Calculated properties

r2SCAN+rVV10 gives Mn6 cluster on Mo(110) (most favorable lying-down configuration) a shortest Mn-Mn bond length in the cluster of 2.74 angstrom, a shortest distance to a surface Mo atom of 2.57 angstrom, a cluster charge by Bader (QTAIM) partitioning of 0.84 e, a cluster-projected net spin moment, Hirshfeld scheme of 0.0 Bohr magnetons and an adhesion energy from a single-point free-cluster reference at the supported geometry (positive if bound) of 15.78 eV.

r2SCAN+rVV10 predicts that Mn_3/O-TiN(111) (full O layer on the next N sites) (lowest-energy non-flat-lying structure) (remark: an idealized termination) has a shortest Mn-Mn bond length in the cluster of 2.64 angstrom, a shortest distance to a surface O atom of 2.03 angstrom, a cluster charge by Bader (QTAIM) partitioning of 2.17 e, a cluster-projected net spin moment, Hirshfeld scheme of 5.1 Bohr magnetons and an adhesion energy from a single-point free-cluster reference at the supported geometry (positive if bound) of 5.54 eV.